DFT results

Within DFT (LDA), a bilayer of α-In2Se3-type In2S3 (fourfold side up) on α-In2Se3-type In2S3 (fourfold side down) midway between AbBcA BaCcB and AbBcA CbAaC stacking (sites lettered from the bottom, anions in capitals, doped by two symmetric gates, carriers at 300 K, atoms held fixed) (remark: not checked against measurements) is found to have an electronic free energy relative to AbBcA BaCcB stacking with 3×10¹³ holes per cm² of 23.34 meV per unit cell, an electronic free energy relative to AbBcA BaCcB stacking with 1×10¹³ holes per cm² of 23.00 meV per unit cell, an electronic free energy relative to AbBcA BaCcB stacking with 0.3×10¹³ holes per cm² of 22.79 meV per unit cell, an electronic free energy relative to AbBcA BaCcB stacking with no carriers of 22.69 meV per unit cell, an electronic free energy relative to AbBcA BaCcB stacking with 0.3×10¹³ electrons per cm² of 22.70 meV per unit cell and an electronic free energy relative to AbBcA BaCcB stacking with 1×10¹³ electrons per cm² of 22.69 meV per unit cell.